{"formula": "Mo₂S₃Se₃Ti", "sg": "Cm", "xc": "HSE06+D3(BJ)", "remark": "doubtful: it includes the strain energy of another functional's geometry", "formation energy [eV per atom]": -0.98}
{"formula": "Fe₄Pd₂Pt₃", "sg": "Fmm2", "xc": "MS1", "remark": "doubtful: it includes the strain energy of another functional's geometry", "formation energy [eV per atom]": -0.21}
{"formula": "AlBaCuSi₂", "sg": "I4̄m2", "xc": "vdW-DF3-opt1", "remark": "doubtful: it includes the strain energy of another functional's geometry", "formation energy [eV per atom]": -0.34}
{"formula": "RuYZn₂", "sg": "I4/mmm", "xc": "PBEsol", "formation energy [eV per atom]": -0.26}
{"formula": "Hg₃MgSTe₃", "sg": "Amm2", "xc": "r2SCAN", "formation energy [eV per atom]": -0.41}
{"formula": "Ir₈Mo", "sg": "I4/mmm", "xc": "vdW-DF", "remark": "doubtful: it includes the strain energy of another functional's geometry", "formation energy [eV per atom]": -0.12}
{"formula": "CdHg₃Se₄", "sg": "Pmn2₁", "xc": "vdW-DF2", "remark": "doubtful: it includes the strain energy of another functional's geometry", "formation energy [eV per atom]": -0.23}
{"formula": "Mn₃Ni", "sg": "I4/mmm", "xc": "PET-OMat-S (machine-learned potential)", "formation energy [eV per atom]": -0.04}
{"formula": "RuIr", "sg": "P-6m2", "xc": "PBEsol", "formation energy [eV per atom]": -0.01}
{"formula": "BaBiBrCa", "sg": "R3̄m", "xc": "r2SCAN+rVV10", "formation energy [eV per atom]": -1.73}
{"formula": "As₃P₂SbSc₄Y₂", "sg": "Cm", "xc": "PBEsol", "formation energy [eV per atom]": -1.39}
{"formula": "GaPdSc₃Sn", "sg": "I4/mmm", "xc": "WC", "remark": "doubtful: it includes the strain energy of another functional's geometry", "formation energy [eV per atom]": -0.71}